Simulation summary

## Cs2Rb5O2Br3 in I4/mmm
r2SCAN+rVV10 results
⟨V_Bader⟩(Cs): 41.6 Å³
⟨V_Bader⟩(Rb): 28.2 Å³
⟨V_Bader⟩(O): 19.5 Å³
⟨V_Bader⟩(Br): 48.2 Å³

## Cs2Ce2ScS6 in C2/m
r2SCAN+rVV10 results
⟨V_Bader⟩(Cs): 37.5 Å³
⟨V_Bader⟩(Ce): 19.2 Å³
⟨V_Bader⟩(Sc): 10.5 Å³
⟨V_Bader⟩(S): 33.2 Å³

## ordered Ba₀.₅Ca₀.₅Pt₅ in Pmmm
r²SCAN results
⟨V_Bader⟩(Ba): 22.1 Å³
⟨V_Bader⟩(Ca): 13.3 Å³
⟨V_Bader⟩(Pt): 19.0 Å³

## LaY3Bi4 in Cmmm
r2SCAN+rVV10 results
⟨V_Bader⟩(La): 24.1 Å³
⟨V_Bader⟩(Y): 17.8 Å³
⟨V_Bader⟩(Bi): 45.5 Å³

## LaPtGe₃ in P2/m
r²SCAN results
⟨V_Bader⟩(La): 21.8 Å³
⟨V_Bader⟩(Pt): 23.4 Å³
⟨V_Bader⟩(Ge): 20.0 Å³

## Ca6RhPd5 in Cmmm
r²SCAN results
⟨V_Bader⟩(Ca): 13.3 Å³
⟨V_Bader⟩(Rh): 29.5 Å³
⟨V_Bader⟩(Pd): 28.8 Å³

## NaCdAlF₆ in Pnma
r²SCAN results
⟨V_Bader⟩(Na): 8.7 Å³
⟨V_Bader⟩(Cd): 13.7 Å³
⟨V_Bader⟩(Al): 3.0 Å³
⟨V_Bader⟩(F): 14.4 Å³

## Au₁₁Bi₃ in Immm
r²SCAN results
⟨V_Bader⟩(Au): 20.1 Å³
⟨V_Bader⟩(Bi): 22.6 Å³